Computed values

## unsupported (010) nanosheet comprising 3 cationic layers of orthorhombic Pca21-ZrO2, polar axis c, bare
r²SCAN on r²SCAN+rVV10 geometries results
remark: not checked against measurements
E_rel of the parent crystal (reference: bulk monoclinic P21/c): 50.0 meV per cation

## perovskite CaTiO3 with 1 Ti for Ca and 1 Ca vacancy in 8 formula units, lowest arrangement found, stress-free, space group Pmm2, pseudocubic axes a ≤ b ≤ c
PBEsol results
remark: not checked against measurements; includes local shifts around the defects
average polar displacement of Ti along a: 0.000 Å
mean polar off-centring of titanium along the b axis: 0.000 Å
average polar displacement of Ti along c: 0.244 Å

## Cu(s) (Fm-3m), etch reaction Cu(s) + 2 CH3COOH(g) → Cu(CH3COO)2(g) + H2(g)
r²SCAN+rVV10 results
overall reaction energy per atom removed: 1.53 eV

## zincblende boron nitride, F_i defect, charge +1, no free-carrier scattering
r²SCAN + T-matrix and Boltzmann transport results
remark: this method missed its lab check on dopants that give free carriers; the defect's scattering is probably a little low
lattice thermal conductivity κL (300 K, 1e17 defects/cm³): 813 W m-1 K-1
κ_lat(300 K) at a defect concentration of 1×10¹⁸ cm⁻³: 803 W m-1 K-1
κL at room temperature with 1 × 10¹⁹ defects/cm³: 726 W m-1 K-1
lattice contribution to the thermal conductivity at room temperature with 1 × 10²⁰ defects per cm³: 448 W m-1 K-1
lattice thermal conductivity (LTC) with 1 × 10^21 defects/cm^3 at room temperature: 171 W m-1 K-1

## neutral Cs atom interacting with a neutral Pb atom in vacuum, lowest electronic state found, positive if the Pb end is positive
scalar-relativistic r²SCAN results
dipole moment at R = 1.5 Å: -5.51 D
dipole moment at R = 1.6 Å: -5.78 D
dipole moment at R = 1.8 Å: -6.07 D
dipole moment at R = 2 Å: -6.25 D
dipole moment at R = 2.2 Å: -6.48 D
dipole moment at R = 2.4 Å: -6.82 D

## rock-salt phase of ZnO, stress-free, space group Fm-3m
r²SCAN+rVV10 results
remark: not checked against measurements
average Zn bond length: 2.129 Å
shortest Zn–ligand distance: 2.129 Å
Zn-site ECoN: 6
maximum deviation of zinc from its ideal crystallographic position: 0.00 Å
maximum deviation of oxygen from its ideal crystallographic position: 0.00 Å

## Ru(0001) surface covered by a quarter monolayer of oxygen on hcp sites in a (2×2) pattern, reaction SiMe3(NMe2) → C5H14NSi* + H* (by C-H scission, on the surface's metal atoms; SiMe3(NMe2) = (dimethylamino)trimethylsilane), 1.01 nm² cell, gas at 10 Pa
transition-state theory on r²SCAN+rVV10 results
remark: this method missed its lab check on sticking probabilities; assumes that the H is carried off
log10 of the net rate per site in s⁻¹ at 150 °C, ignoring competing reactions: 4.4
log10 of the net rate per site in s⁻¹ at 250 °C, ignoring competing reactions: 4.3
log10 of the net rate per site in s⁻¹ at 350 °C, ignoring competing reactions: 4.3
log10 of the net rate per site in s⁻¹ at 450 °C, ignoring competing reactions: 4.1

## N_O in low-density a-InGaZnO4 (5.24 g/cm³), at an O site originally bonded to Ga at 1.86 Å, Ga at 1.88 Å, Zn at 2.04 Å
r2SCAN results
remark: a learned potential made the glass; not checked against measurements, and a related check on crystals missed; one site in one model
ΔE_rxn of O vacancy filling (½N2 reference, charge 0 → -1, EF = EC, negative when favored): -0.21 eV
ΔE_rxn of O vacancy filling (½N2 reference, charge +2 → -1, EF = EC, negative when favored): 0.92 eV

## the aqueous cleavage of the Si-C bond of Si(OSiH3)3-CH3 (a cluster model of a low-k organosilicate) by H3PO4, 3 further explicit waters, etchant at 1 mol/L, an alternative to the lowest path found, associative path
r²SCAN-D4/SMD//B3LYP-D4 results
remark: this method missed its lab check
Gibbs free energy barrier at 25 °C (largest rise from the reactants or any preceding minimum): 181.8 kJ mol⁻¹

## α-quartz SiO2 (P3221), Mg on Si's site next to N on O's site, charge +2, spin 1/2, about C1 symmetry, nucleus: Si with 4 O at 1.60 to 1.69 Å, 2.65 Å from the atom with the most spin
r²SCAN on HSE06 geometries results
remark: the isotropic part lacks core polarization
²⁹Si isotropic hf coupling (Axx + Ayy + Azz)/3: -85.4 MHz
²⁹Si dipolar hyperfine coupling T (A∥ = a_iso + 2T): -6.20 MHz

## neutral P atom interacting with a neutral Sc atom in vacuum, lowest electronic state found, spin-unrestricted
scalar-relativistic r²SCAN results
difference between the numbers of majority- and minority-spin electrons at 1 Å: 2
difference between the numbers of majority- and minority-spin electrons at 1.1 Å: 2
difference between the numbers of majority- and minority-spin electrons at 1.2 Å: 2
difference between the numbers of majority- and minority-spin electrons at 1.3 Å: 2
difference between the numbers of majority- and minority-spin electrons at 1.4 Å: 2
difference between the numbers of majority- and minority-spin electrons at 1.5 Å: 2

## reactant complex of the gas-phase ligand exchange Cu(acac)2 + SiH2Cl2 → Cu(acac)Cl + SiH2ClOC(CH3)(CHC(CH3)(O)), doublet; acac: acetylacetonate
ωB97X-D3(BJ) results
Si–O distance (bond formed in the reaction): 2.99 Å
Mayer bond order of the new Si–O bond made by the reaction: 0.04

## aqueous complexation of the [Cu(H2O)4]⁺ cation by the CHN4⁻ anion to produce [Cu(CHN4)(H2O)2] + 2 H2O, ligand, in any protonation state: tetrazolate
ωB97M-V/SMD//B3LYP-D4 with no outer waters results
remark: this method missed its lab check; the method's mean absolute error on like measurements is 8.1 log units; a structure keeps a stray imaginary mode
base-10 logarithm of the binding constant K at 25 °C: 8.5
standard reaction Gibbs energy at 25 °C: -48.8 kJ mol⁻¹

## non-crystalline In-Ga oxide of metal composition In:Ga = 1:5, Ga atom (neighbours O at 1.81, 1.82 and 1.87 Å; nearest metal Ga at 2.74 Å; 1.84 Å from the defect) at an O vacancy (charge +1; the missing O was bonded to 3 Ga; nearest metals Ga at 1.8 Å, Ga at 2.2 Å, Ga at 2.4 Å, Ga at 3.4 Å and Ga at 3.5 Å)
HSE06 on r²SCAN geometries results
remark: a learned potential made the glass; this form is never the stable one in HSE06
site-projected s spin magnetisation (PAW sphere): 0.039 electrons
l = 1 projected spin population in the atom's PAW augmentation sphere: 0.075 electrons
net spin of d character in the atom's projector augmented-wave sphere: 0.021 electrons

## shorted FeCAP made of (001)-oriented Pca21 Hf0.5Zr0.5O2 and (111)-oriented, titanium-terminated TiN electrodes, 8 cation planes thick, ordered alloy, rock-salt TiN strained to fit the film, abrupt single-domain model, polarization counted from cubic fluorite, with 1 O removed for each outermost cation at its top interface, polarized toward the top interface, at the interface that the polarization points toward
r²SCAN+rVV10 results
remark: not checked against measurements; the film reconstructed here
distance between the film's outermost cation plane and the first electrode plane: 2.54 Å
buckling of the interfacial electrode plane: 0.09 Å
total Bader charge in the interface-side half of the electrode slab: 0.56 e/nm²

## β-phase Si3N4(0001) with surface group densities of 6.0 nm⁻² (NH2) and 6.0 nm⁻² (NH), reaction N-SiH2(NEt2)* + NH3 → N-SiH2(NH2)* + HNEt2 (co-reactant's ligand exchange; following N-H* + SiH2(NEt2)2 → N-SiH2(NEt2)* + HNEt2; the grafted Si is bonded to one NH of the surface), 1.50 nm² cell
transition-state theory on HSE06-D3(BJ)//r²SCAN+rVV10 results
remark: r2SCAN+rVV10 missed its lab check on barriers
log₁₀ of the first-order rate constant for reaction from the adsorbed state, in s⁻¹, at 300 °C: 0.1
log₁₀ of the first-order rate constant for reaction from the adsorbed state, in s⁻¹, at 400 °C: 1.9

## reactant-side complex (gas-phase insertion, NbI5 + SiH2 → Nb(SiH2I)I4), singlet
ωB97M-V//ωB97X-D3(BJ) results
remark: not checked against measurements
relative enthalpy at 298 K (vs. separated reactants): -131.0 kJ mol⁻¹

## AlH2(hfac) adsorbed on Al-terminated θ-CuAl2(001), hfac: hexafluoroacetylacetonate
RPBE//rev-vdW-DF2 results
remark: the same calculation in rev-vdW-DF2 missed its lab check on binding energies
harmonic ΔG_ads at 200 °C, 10 Pa: 0.41 eV
harmonic ΔG_ads at 300 °C, 10 Pa: 0.72 eV
harmonic ΔG_ads at 400 °C, 10 Pa: 1.03 eV

## aluminium nitride (P6_3mc), 1/3[-12-10](10-10) slip, between atomic planes 1.79 Å apart, with 2×10²⁰ free electrons per cm³
LDA on r²SCAN geometries results
remark: not checked against measurements
unstable stacking energy, atoms relaxed only perpendicular to the fault plane: 2542 mJ/m²

## reaction Mo(acac)* + H* → Mo* + Hacac* on Mo(110), Hacac: acetylacetone (enol), acac: acetylacetonate
rev-vdW-DF2 results
remark: this method missed its lab check; the barrier may be far too high, as the path may not begin at the reactant's lowest pose; only an estimate, as no saddle converged
Ea relative to separately adsorbed reactants: 1.41 eV

## CH3C(CH3)NCCH3 adsorbate on CoSi2(111), Si-terminated
optB88-vdW//rev-vdW-DF2 results
remark: the same calculation in rev-vdW-DF2 missed its lab check
ΔEf (vs. CH4(g), NH3(g), H2(g)): 4.12 eV

## In-Ga-Zn oxide (amorphous, 1:3:2 metal atomic ratio), O atom (bonded to 2 Ga and 1 Zn at 1.86 to 1.90 Å), defect-free, quenched sample 3
r²SCAN with semicore states results
remark: such values missed their lab check; a learned potential made the glass
electric quadrupole coupling constant C_Q of the O-17 nucleus: 6.17 MHz

## gas-phase dissociation ZrF4(OH2)⁺ (in loosely held pieces) → ZrF4 + H2O⁺
ωB97M-V//ωB97X-D3(BJ) results
remark: not checked against measurements; DFT may falsely share the charge between the ion's pieces
0 K dissociation energy: 1.38 eV

## one Na atom on free-standing pristine monolayer 1H-TaS2
rev-vdW-DF2 results
remark: the same calculation in r2SCAN+rVV10 missed its lab check
E_bind at the most favourable binding site, free-atom reference, positive when bound: 3.02 eV
penetration transition-state energy vs. free atom: 2.83 eV
E_f at the lowest-energy site (μ_Na = bulk Na): -2.00 eV
saddle-point energy for Na permeation through the sheet, relative to bulk Na: 3.85 eV

## dissociative (e,2e) reaction of gas-phase CF3CH2OCF2CHF2 leading to neutral CHF2CFOCH2CF3 and the F⁺ ion, parent molecule: 1,1,2,2-tetrafluoroethyl 2,2,2-trifluoroethyl ether
ωB97M-V//ωB97X-D3(BJ) results
thermodynamic energy threshold E_thr at 0 K: 22.69 eV

## hydroxylated α-Al2O3(0001), with 15.3 bridging OH per nm², C atom (in C2H7OSi; bonded to 3 H and Si; one of 2 alike) of the adsorbed product of the step O-SiMe2(NMe2)* + H2O → O-SiMe2(OH)* + HNMe2 (earlier: SiMe2(NMe2)2 binds at O-H and loses NMe2 as HNMe2), coverage 0.73 per nm²
r²SCAN+rVV10 results
remark: the product may have lower forms
C–H bond length: 1.09 Å
C–Si bond length: 1.86 Å
Δz above the uppermost heavy atom of the adsorbate-free surface: 2.7 Å

## gas-phase reaction Mo(OMe)6 + NH3 → Mo(NH2)(OMe)5 + MeOH
PBE0-D3(BJ) results
absolute wavenumber of the transition state's imaginary normal mode: 770 cm⁻¹
N-H distance of the breaking bond at the TS: 1.297 Å
Mo-O distance of the breaking bond at the TS: 2.308 Å
O-H distance of the forming bond at the TS: 1.145 Å
Mo-N distance of the forming bond at the TS: 2.171 Å

## elemental silver (Fm-3m), As replacing Ag at the peak of the γ-surface path for a 1/6[11-2] displacement on (111)
RPBE on r²SCAN geometries results
remark: not checked against measurements
segregation energy at the site closest to the fault plane (negative = bound): -0.041 eV

## gas-phase reaction Ru(chd)(CO)2 + SiF(OH)(OSiH3)2 → RuH(OSiF(OSiH3)2)(chd)(CO)2, second reactant: a molecular model of a silanol beside a fluoride; surface modeled: silica; chd: 1,3-cyclohexadiene
ωB97X-D3(BJ) results
remark: the path may end in a higher isomer of the product
product H-O distance for the bond that was broken: 3.68 Å
Mayer's bond order for the ruptured hydrogen-oxygen bond in the reaction product: 0.00
r(Ru–H) for the bond formed in the product: 1.59 Å
BO_Mayer(Ru–H) of the new bond in the product: 0.79
r(Ru–O) for the bond formed in the product: 2.14 Å
BO_Mayer(Ru–O) of the new bond in the product: 0.48

## clean W(110) surface, (diisopropylamino)silane adsorbed on a full inhibitor layer of aniline (bound by aniline → C6H6N* + ½ H2; 2.0 per nm²), 1.48 nm² cell, gas at 10 Pa
transition-state theory on r²SCAN+rVV10 results
remark: not checked against measurements; with estimated vibrations
log10 of the equilibrium site occupancy (fraction of sites) by the intact molecule at 250 °C, neglecting reactions: 0.0

## single Sn atom on freestanding monolayer 1H-MoSe2 with a V_Mo defect
RPBE on r²SCAN+rVV10 geometries results
remark: not checked against measurements; a trap on the path costs more to leave; leaving the opening costs more
cross-layer diffusion barrier starting at the landing site: 0.63 eV

## La-substituted Al0.83Sc0.17N in the zinc blende structure, with a La cation site fraction of 12.5%, stress-free, one quasi-random Al34Sc8La6N48 cell
r2SCAN results
remark: not checked against measurements
a-axis lattice constant: 4.598 Å